Calculated properties

Task: estimate the r2SCAN ΔSCF on HSE06 geometries result for an O atom (bonded to 3 Al at 1.75 to 1.99 Å; 2.7 Å from the defect's centre; 1.3 Å into the amorphous Al2O3 from the interface) at an O vacancy with added H (charge +1; 0.9 Å into the amorphous Al2O3 from the interface) in a stack of a-Al2O3/(-201) β-Ga2O3 heterostructure (remark: atoms' shifts narrowly missed their lab check; one small model of the interface; the glass has partly ordered).
Answer: O 1s core-level shift relative to the same atom in the defect-free structure 0.54 eV

Task: estimate the PBEsol result for scandium at the coincidence-lattice interface between the (111) face of Cu and the (0001) face of Ru (Γ = 1/0.72 atoms/nm², 13:12 interface supercell, twisted by 16.1°, Ru lattice strained -2.7% and -2.7%) (remark: the same calculation in r2SCAN missed its lab check; an idealized interface, with no sites tried inside the Ru; the conductor would break within itself first).
Answer: Δ(2γ_int) per solute atom in the Rice-Wang model, solute on the Ru fracture surface (negative = embrittling) -0.38 eV

Q: What does harmonic transition-state theory on optB88-vdW//rev-vdW-DF2 give for bond cleavage in H2O2* yielding OOH* and H* on the (111) facet of Ir after preadsorption of 1.9 C5H4Et per nm² (A = 1.61 nm²) (remark: the same calculation in rev-vdW-DF2 missed its lab check on clean surfaces' barriers; an adsorbed state may be short-lived)?
A: The log10(k_rev/s⁻¹) at 300 °C, per site at unit coverages is 8.8.

Task: estimate the r2SCAN on HSE06 geometries result for the gallium-cobalt pair (Ga_{Si}–Co_{i}) in Si (charge 0, spin 1, about C3v symmetry, nucleus: Co with 1 Ga at 2.43 Å and 9 Si at 2.45 to 2.76 Å, part of the defect and with the most spin) (remark: not checked against measurements).
Answer: quadrupolar coupling constant CQ of ⁵⁹Co 6.54 MHz